Computed values

Q: What does DFT-LDA give for SnCd$_{2}$SSe$_{2}$ (space group P3m1, No. 156)?
A: The frequency of the lowest Γ-point optical mode (negative values denote imaginary frequencies) is 65.77 cm⁻¹.

Q: What does HSE06 hybrid DFT give for SrMgOTe (space group P6$_{3}$mc, No. 186)?
A: The frequency of the lowest Γ-point optical mode (negative values denote imaginary frequencies) is 50.07 cm⁻¹.